Calculated properties

[MACE-MPA-0 (machine-learned potential)] Ru-Rh compound Ru₃Rh (space group Pm-3m): transverse speed of sound in a polycrystal = 4.124 km/s, elastic Debye temperature = 564.6 K